DFT results

When GaAlB2P4 (space group Amm2) is calculated with OFR2, the ΔEf is -0.28 eV per atom. When Tl2In3Br3I2 (space group C2/m) is calculated with DFT-LDA, the ΔEf is -0.84 eV per atom. We ran RPA@r2SCAN on Ta2TiIr (space group Fm-3m) and found that its ΔEf is -0.34 eV per atom. When Al2In3NAs4 (space group Cm) is calculated with r2SCAN+rVV10, the ΔEf is -0.40 eV per atom. When K2SiP2 (space group Ibam) is calculated with MACE-MPA-0 (machine-learned potential), the ΔEf is -0.50 eV per atom. We ran MACE-MPA-0 (machine-learned potential) on PbSnSeTe (space group C2/m) and found that its ΔEf is -0.42 eV per atom. We ran LDA+SOC on Rb2K2BeAs2 (space group R-3m) and found that its ΔEf is -0.42 eV per atom. When Al3NbO7 (space group Cmcm) is calculated with r2SCAN+D3(BJ)-ATM, the ΔEf is -2.84 eV per atom. We ran HSE on MgIn5O8 (space group F-43m) and found that its ΔEf is -1.67 eV per atom. We ran HSE on BaCa3BiTe2Br (space group Immm) and found that its ΔEf is -1.66 eV per atom. When LiTl2AlF6 (space group Fm-3m) is calculated with GGA-PBEsol, the ΔEf is -2.73 eV per atom. When HfZrVN3 (space group P-6m2) is calculated with PET-MAD-S 1.6 (machine-learned potential), the ΔEf is -1.62 eV per atom.